DFT results

[HSE06@PBE] 2H-SiC in P63mc, (10-10) surface, 10.7 Å film, hydrogen-capped: EA = 1.80 eV
[HSE06@PBE] orthorhombic GeSnO4 in Cmmm, No. 65, (010) surface, film 10.0 angstroms in thickness: EA = 6.29 eV
[HSE06@PBE] rhombohedral cesium dichloroiodide (CsICl2) in R-3m, No. 166, (11-20) surface, film 12.0 angstroms in thickness: EA = 3.18 eV
[PBEsol] InGaTe2, two-dimensional (2D) nanosheet (remark: doubtful): EA = 3.91 eV
[PBEsol] wakefieldite (yttrium orthovanadate), (100) surface, film 3.6 angstroms in thickness: EA = 3.71 eV
[PBEsol] trigonal Si2GeSn in P3m1, No. 156, (11-20) surface, 8.1 Å film with H-terminated surfaces: EA = 3.36 eV
[LDA] germanium dioxide (GeO2), thin (101)-oriented layer, with a thickness of about 7 Å: EA = 5.42 eV
[PBE] α-magnesium hydride in P4_2/mnm, No. 136, (001) surface, film 12.0 angstroms in thickness: EA = 2.04 eV